[DFT (LDA)] Sr2AuN [R-3m], (11-20) surface, 7.6 Å film (remark: doubtful: it includes the strain energy of another functional's geometry): E_surf = 0.8 J/m^2
[DFT (LDA)] ordered SnS1.5Te0.5 [C2/m], two-dimensional crystal, number of layers: 2: electron affinity χ = 5.6 eV
[DFT (r2SCAN)] ordered Cd0.8Zn0.2S0.6Se0.4 [Cm], neutral interstitial hydrogen (H_i), 30-atom simulation cell: calculated largest Eg near the Fermi energy = 1.266 eV, calculated energy separation between the highest filled and lowest empty states = 0.000 eV
[r²SCAN+D3(BJ)+SOC] YScGa [P4/nmm], (100) facet, 8.5 Å slab (remark: doubtful: it includes the strain energy of another functional's geometry): E_surf = 1.4 J/m^2
[MS-B86bl] Hf2ZrSe2Te4 [P3m1], P substituting for Se (next to 3 Zr), 1 in 8 (remark: doubtful: it includes the strain energy of another functional's geometry): energy of substitution = 1.4 eV
[hybrid DFT (HSE06)] γ-MnO2 [C2/m], (001) facet, 10.5 Å slab (remark: not the ground state): valence band maximum below the vacuum level = 8.5 eV
[DFT-PBEsol] ordered Sr0.5Ca0.5S [I41/amd]: cell volume per atom = 25 Å3/atom
[DFT-PBEsol] Rb2KAu3Bi2 [R-3m], Te substituting for Bi, 1 in 8 (remark: doubtful): total spin moment ms of the cell = 0.185 μB, maximum local spin moment = 0.009 μB
[DFT (r2SCAN)] YWN3 [Cmcm], neutral interstitial tungsten (W_i), 30-atom simulation cell: largest host-atom relaxation distance = 0.945 Å
[HLE17] Pt3Pd5 [R-3m]: density of states within about 0.4 eV of the Fermi energy = 1.619 states/eV per atom
[OFR2] LaYGa2Al2 [P-3m1], neutral vacant lanthanum site (Va_La), 24-atom simulation cell, with respect to the elemental phases (remark: doubtful: it includes the strain energy of another functional's geometry): E_f = 4.3 eV
[DFT-PBEsol] MnCoSn4, (100)-oriented film, approx. thickness 10 Å, Al instead of the outermost Sn: WF = 4.1 eV
[rigid-ion Morse (force field)] Zn2ZrSn3O10 [Cm]: cell volume per atom = 13 Å3/atom
[DFT (r2SCAN)] SrReO3 [C2/m], (001) facet, 12.5 Å slab: nearest-neighbor distance averaged over all atoms = 1.996 Å, height difference between the highest and lowest nuclei in the film = 10.87 Å, minimum interatomic distance = 1.756 Å
[DFT (r2SCAN)] CaScCuS2Te [Cmcm], neutral tellurium-on-sulfur antisite (Te_S), 36-atom simulation cell, with respect to the elemental phases: E_f = 1.3 eV
[SCAN+rVV10] Ag2TeI4 [I4/m], (101) facet, 11.0 Å slab (remark: doubtful: it includes the strain energy of another functional's geometry): E_surf = 0.1 J/m^2
[r²SCAN+SOC] TaWS2Se2, neutral vacant sulfur site (Va_S) (next to 2 Ta and 1 W) in a sheet, 36-atom simulation cell, with respect to the elemental phases (remark: doubtful: it includes the strain energy of another functional's geometry): E_f = 3.1 eV
[DFT-PBEsol] TaWMo4 [Cmmm], (100) facet, 6.7 Å slab: WF = 4.8 eV
[HISS] CaScAu4 [P4/mmm], (110) facet, 10.1 Å slab: density of states within about 0.2 eV of the Fermi energy = 0.408 states/eV per atom
[DFT-PBEsol] Ca4PtAu, (101) film, about 12 Å thick ({111} on the underlying cubic axes): density of states within about 0.2 eV of the Fermi energy = 0.351 states/eV per atom
[DFT-PBEsol] MgFeIr2 [Fm-3m], (110) facet, 8.5 Å slab: density of states within about 0.2 eV of the Fermi energy = 0.956 states/eV per atom, DOS spin polarization near EF = 14.67 %, maximum local spin moment = 2.821 μB, magnetocrystalline anisotropy K per atom (K > 0 for an easy axis) = 1.238 meV atom⁻¹, magnetocrystalline anisotropy energy per unit film area (positive for an easy axis) = 12.34 mJ/m², atomic orbital magnetic moment (most magnetic element) = 0.134 μB
[PET-OMat-S (machine-learned potential)] Ti2TaGe2 [P4/mbm]: Hill shear modulus = 90.48 GPa, isotropic Young's modulus in the Voigt–Reuss–Hill (VRH) scheme = 225.9 GPa, elastic tensor component C11 = 289.2 GPa, elastic tensor component C12 = 110.6 GPa, elastic tensor component C13 = 90.34 GPa, elastic tensor component C33 = 207.7 GPa
[N12] La2Hf2O5Se2 [I4/mmm]: electron effective mass = 0.88 m_e
[hybrid DFT (HSE06)] MnAu3 [I4/mmm], (100) surface, 4.0 Å film: total magnetic moment per atom = 1.2 Bohr magnetons per atom